DFT results

Task: estimate the HSE03 result for orthorhombic HgZn2MgSe4 (Fmm2, orthorhombic).
Answer: computed VBM–CBM gap 1.7 eV

Q: What does GLLB-SC give for rhombohedral CaRb2Se2O8 (R-3m, rhombohedral) ((0001)-plane biaxial strain: -0.75%)?
A: The computed VBM–CBM gap is 7.3 eV.

Task: estimate the DD-PBE0 result for trigonal ScYCs2Te4 (P-3m1, trigonal).
Answer: computed VBM–CBM gap 1.8 eV

Q: What does WC give for tetragonal Ir7Ni (I4/mmm, tetragonal) (in the NiCu7 lattice)?
A: The computed VBM–CBM gap is 0.0 eV.

Task: estimate the r2SCAN result for BaSrSc4O8 (P1).
Answer: computed VBM–CBM gap 4.2 eV

Task: estimate the r2SCAN result for orthorhombic Pd3Cu5Ru (Imm2, orthorhombic).
Answer: computed VBM–CBM gap 0.0 eV

Q: What does PBEsol give for Ac2NOCl (P3m1)?
A: The computed VBM–CBM gap is 1.7 eV.

Task: estimate the HSEsol result for monoclinic In4Ag5Ni (C2/m, monoclinic) (+2.4% (001) biaxial strain, out-of-plane dimension fixed).
Answer: computed VBM–CBM gap 0.0 eV

Task: estimate the evGW@r2SCAN result for rhombohedral Ag3Na3As2 (R-3m, rhombohedral) (in the Na3Ag3Sb2 lattice).
Answer: computed VBM–CBM gap 0.9 eV

Q: What does r2SCANh give for monoclinic C2I4O2Pt2 (C2/c, monoclinic) (-2.25% (001) biaxial strain, out-of-plane dimension fixed)?
A: The computed VBM–CBM gap is 2.4 eV.

Task: estimate the LDA result for 4Hb-TaS2 (P63/mmc) (+3% uniaxial strain along [1-100]).
Answer: computed VBM–CBM gap 0.0 eV

Task: estimate the PBEsol result for orthorhombic Ga6S2OSe6 (Imm2, orthorhombic).
Answer: computed VBM–CBM gap 1.6 eV

Task: estimate the HSE06+D3 result for triclinic Sb4O2S2TeSe (P-1, triclinic) (P-1-type order, 100% pairs of dissimilar atoms) (remark: doubtful: the cells may differ in a second way, such as a distortion that only some of them made, so their differences needn't come from the stated change).
Answer: computed VBM–CBM gap 1.3 eV

Task: estimate the HISS+SOC result for tetragonal Au2Zr3 (I4/mmm, tetragonal).
Answer: computed VBM–CBM gap 0.0 eV

Q: What does LDA give for trigonal Sn3Cu7Ag2 (P3m1, trigonal)?
A: The computed VBM–CBM gap is 0.0 eV.

Task: estimate the MN12-SX result for monoclinic C4H6Te4 (P21/c, monoclinic).
Answer: computed VBM–CBM gap 0.0 eV

Task: estimate the LDA result for tetragonal SnSe (I4/mmm, tetragonal) (in the PbSe lattice).
Answer: computed VBM–CBM gap 0.2 eV
Experimentally, unstrained SnSe (Pnma) has a band gap of 0.9 eV (approximate).

Task: estimate the r2SCAN result for Cd2Ga2O5 (R3m).
Answer: computed VBM–CBM gap 0.4 eV

Task: estimate the HSE06 result for orthorhombic Sn2Rh (Cmce, orthorhombic) (uniaxial [100] strain of +2%).
Answer: computed VBM–CBM gap 0.0 eV
In experiments on unstrained Sn2Rh (C16, I4/mcm), the band gap is 0 eV (a metal, no gap).

Task: estimate the HSE06 result for monoclinic Pt2SnZrSe8 (P2/m, monoclinic).
Answer: computed VBM–CBM gap 1.0 eV

Task: estimate the PBEsol+DMFT result for Mn3Co4Al (Cmmm).
Answer: computed VBM–CBM gap 0.0 eV

Q: What does r2SCAN+rVV10 give for monoclinic C6H11F6N2P (P21/c, monoclinic)?
A: The computed VBM–CBM gap is 5.2 eV.

Task: estimate the rev-vdW-DF2 result for monoclinic Pt3TiS3Te4Se (Cm, monoclinic) (+2.4% (100) biaxial strain, out-of-plane dimension fixed).
Answer: computed VBM–CBM gap 0.0 eV

Q: What does HSE06 give for rhombohedral AlGa3NAs3 (R3m, rhombohedral)?
A: The computed VBM–CBM gap is 0.0 eV.